Within LAK, CaAg₂Se₄ (No. 88) (remark: doubtful: it includes the strain energy of another functional's geometry) is found to have a ΔEf of -0.5 eV atom⁻¹.
BaSrZrTiO₆ (No. 216) (uniaxial [001] strain of +1.5%) was studied in rigid-ion Morse (force field), where its elastic strain energy equals 1.805 meV/atom and its axial stress under uniaxial loading (tensile positive) equals 2.801 GPa.
Within DFT (r2SCAN), SnAu₂GeP₄ (No. 121) is found to have a ΔEf of 0.0 eV atom⁻¹.
CoCu₃ (No. 221) (parallel (FM) spin order) was studied in AM05, where its highest spin moment of any atom equals 1.249 Bohr magnetons.
Y3RhAgPdGa3 (P-6) (-1.5% uniaxial strain along [11-20]) was studied in r²SCAN+D3(BJ), where its electronic DOS in a window of about ±0.2 eV centered on the Fermi energy equals 0.763 states/eV per atom, its elastic strain energy equals 0.951 meV/atom and its axial stress under uniaxial loading (tensile positive) equals -1.079 GPa.
NbTaAl (No. 194) was studied in hybrid DFT (HSE06), where its electronic DOS in a window of about ±0.2 eV centered on the Fermi energy equals 0.450 states/eV per atom.
Within WC, Ru (No. 223) is found to have an electronic DOS in a window of about ±0.2 eV centered on the Fermi energy of 1.374 states/eV per atom.
NbRh₂Fe (No. 123) was studied in rVV10, where its mean atomic volume equals 15 Å³/atom.
Within DFT (r2SCAN), Lu₂CS (No. 166) (same cell size and shape as Y₂CS) is found to have a theoretical band gap of 0.3 eV.
Within DFT (r2SCAN), YAgSe₂ (No. 113) is found to have a Debye temperature from elastic wave velocities of 248.1 K.
Within evGW@r²SCAN, SnWO5 (C2) (+2% uniaxial strain along [010]) is found to have a theoretical Eg^dir of 4.840 eV.
MgHgZnSe₃ (No. 44) (same cell size and shape as MgHgZnS₃) was studied in DFT (PBEsol), where its theoretical Eg^dir equals 1.010 eV.
Ta₄MoSe₁₀ (No. 8) was studied in HSE06+D3(BJ) (remark: doubtful: it includes the strain energy of another functional's geometry), where its ΔEf equals -0.9 eV atom⁻¹.
Within hybrid DFT (HSE06), In2Ga3Al3As8 (P3m1) is found to have a volumetric mass density of 4.819 g/cm³, an average nearest-neighbour interatomic distance of 2.477 Å, a cell length a of 4.072 Å, a cell length c of 26.86 Å and an average of the 4 shortest interatomic distances from the As site of 2.503 Å.
GaBNSb (No. 156) (at 3 gigapascals) was studied in DFT (r2SCAN), where its theoretical band gap equals 0.0 eV.
Within DFT-LDA, Pt₃Au (No. 221) is found to have a mean atomic volume of 15 Å³/atom.
Within DFT (PBEsol), Sc₂MnNi₃ (No. 65) (+1.6% uniaxial deformation along [001], cell otherwise fixed) is found to have an electronic DOS in a window of about ±0.2 eV centered on the Fermi energy of 0.721 states/eV per atom, a spin polarisation in the vicinity of the Fermi level of -25.83 %, a highest spin moment of any atom of 3.347 Bohr magnetons, an elastic strain energy of 1.712 meV/atom and an axial stress under uniaxial loading (tensile positive) of 2.838 GPa.
ZnAl2GeN4 (I-42m) was studied in PET-MAD-S 1.6 (machine-learned potential), where its G_VRH equals 119.7 GPa, its Young's modulus (Voigt–Reuss–Hill average) equals 297.7 GPa, its elastic stiffness constant C11 equals 286.8 GPa, its elastic stiffness constant C12 equals 144.7 GPa, its elastic stiffness constant C13 equals 149.5 GPa and its elastic stiffness constant C33 equals 283.6 GPa.
ZnSiSe (P3m1) (on the lattice of ZnGeSe) was studied in DFT (r2SCAN), where its theoretical band gap equals 0.0 eV.
Within PBEsol+SOC, HfFePd6 (P4/mmm) (-1.6% biaxial strain in the (001) plane) is found to have an electronic DOS in a window of about ±0.2 eV centered on the Fermi energy of 0.515 states/eV per atom, a highest spin moment of any atom of 3.326 Bohr magnetons and a magnitude of the largest atomic orbital magnetic moment of 0.082 Bohr magnetons.
Within hybrid DFT (HSE06), La₂AgAuO₄ (No. 2) (uniaxial [010] strain of +2%) (remark: doubtful) is found to have a harmonic mean of the directional hole effective masses of 0.852 mₑ.
Within WC, La₂PdZnSb₂O₂ (No. 115) is found to have an electronic DOS in a window of about ±0.2 eV centered on the Fermi energy of 0.292 states/eV per atom.
Within SevenNet-0 (machine-learned potential), Tl2AsBi (I-42d) is found to have an elastic stiffness constant C44 of 4.09 GPa and a Poisson's ratio from the Hill-averaged bulk and shear moduli of 0.450.
SrSbAsO6 (P-31c) was studied in hybrid DFT (HSE06), where its theoretical band gap equals 5.0 eV.
Within DFT (PBEsol), InScZnO₄ (No. 160) ((0001)-plane biaxial strain: -2%) is found to have a theoretical band gap of 1.9 eV.
Within DFT (r2SCAN), Mg₅SSeTe₃ (No. 160) (uniaxial [1-100] strain of +2.4%) is found to have a mean atomic volume of 30 Å³/atom.
MgSc₅Mn₃Ni₃ (No. 44) was studied in DFT (r2SCAN), where its mean atomic volume equals 17 Å³/atom.
Within rev-vdW-DF2, Cu₂CrSe₄ (No. 121) is found to have a mean atomic volume of 22 Å³/atom.
WZ InP (shear strain of +2.25% between the [0001] and [1-100] directions) was studied in GFN1-xTB (tight binding), where its elastic strain energy equals 0.851 meV/atom and its shear component of the stress tensor equals 0.454 GPa.
Within DFT (r2SCAN), FeB₂ (No. 166) is found to have an electronic DOS in a window of about ±0.2 eV centered on the Fermi energy of 0.554 states/eV per atom.
Within HISS, GaAl₃P₂As₂ (No. 38) ((010)-plane biaxial strain: -0.8%) is found to have a theoretical band gap of 2.2 eV.
Within r²SCAN-L, Ir₃Ge₄ (No. 166) is found to have an electronic DOS in a window of about ±0.2 eV centered on the Fermi energy of 0.347 states/eV per atom.